Calculated properties

Calculations on the (100) surface of Rb2PdH2 (I4/mmm) (10.6 Å film) with HSE06 hybrid DFT (remark: doubtful: it includes the strain energy of another functional's geometry) yield a surface energy of 0.50 J/m².
Calculations on the (110) surface plane of CuFe2Zr3 (P4/mmm, #123) (8.8 Å thick layer) with HSE06 hybrid DFT (remark: doubtful: it includes the strain energy of another functional's geometry) yield a surface energy of 2.08 J/m².
With DFT (PBEsol), we obtain for the (001) surface plane of Sn2PdLa (Cmcm, #63) (9.3 Å thick layer) a surface energy of 0.90 J/m².
Calculations on the (11-20) surface of CsZnAs (P-6m2) (10.6 Å film) with HSE06 hybrid DFT yield a surface energy of 0.29 J/m².
With HSE06 hybrid DFT, we obtain for the (110) surface plane of ZnBa2 (I4/mmm, #139) (14.3 Å thick layer) (remark: doubtful: it includes the strain energy of another functional's geometry) a surface energy of 0.38 J/m².
With HSE12s, we obtain for the (100) surface plane of Sn2RhLa (Cmcm, #63) (4.5 Å thick layer) (remark: doubtful: it includes the strain energy of another functional's geometry) a surface energy of 0.97 J/m².
With r2SCAN+SOC, we obtain for the (110) surface plane of PtRu3GeSi3 (P4mm, #99) (6.3 Å thick layer) (remark: doubtful: it includes the strain energy of another functional's geometry) a surface energy of 1.02 J/m².
With HSE06 hybrid DFT, we obtain for the (110) surface of Co5InAl4 (P4/mmm) (8.0 Å film) (remark: doubtful: it includes the strain energy of another functional's geometry) a surface energy of 2.22 J/m².
Calculations on the (001) surface of Ba3CaMg (Cmcm) (9.3 Å film) with HSE06 hybrid DFT (remark: doubtful: it includes the strain energy of another functional's geometry) yield a surface energy of 0.33 J/m².
With r2SCAN meta-GGA, we obtain for the (11-20) surface of RaCd2P2 (P-3m1) (4.4 Å film) a surface energy of 0.58 J/m².
Calculations on the (110) surface of Hf2TaRu (P4/mmm) (11.3 Å film) with MS1 (remark: doubtful: it includes the strain energy of another functional's geometry) yield a surface energy of 2.14 J/m².
With PET-MAD-S 1.6 (machine-learned potential), we obtain for the (0001) surface plane of CuPd3 (P63/mmc, #194) (11.1 Å thick layer) a surface energy of 1.56 J/m².
With PET-MAD-S 1.6 (machine-learned potential), we obtain for the (100) surface of In3PAs2 (Imm2) (4.3 Å film) a surface energy of 0.52 J/m².
With WC, we obtain for the (010) surface of Y6GeTe3Se2 (C2/m) (18.6 Å film) (remark: doubtful: it includes the strain energy of another functional's geometry) a surface energy of 0.92 J/m².
With r2SCAN meta-GGA, we obtain for the (11-20) surface plane of AlIn4As3Sb2 (R3m, #160) (4.4 Å thick layer) a surface energy of 0.40 J/m².
Calculations on the (100) surface plane of Si2CGe (Fmm2, #42) (5.2 Å thick layer) with HSE06 hybrid DFT (remark: doubtful: it includes the strain energy of another functional's geometry) yield a surface energy of 1.31 J/m².